Si DB with Si_2O backbonding near the Al2O3/Si(001) interface, 0.6 Å into the Si from interface 1, the upper (001) face of Si against Al2O3, total charge 0, reaction: Si• + H2O → Si-OH + H
functional: RPBE
remark: one path at one site in one model; the released atom ends up bonded, not free; an end point may not be fully relaxed; more than one step, with one saddle converged; the path dips below its start; not checked against measurements
barrier for the forward reaction: 0.25 eV